Task: estimate the SevenNet-l3i5 (machine-learned potential) result for Th5Sn3 (space group P6_3/mcm).
Answer: bulk modulus 66 GPa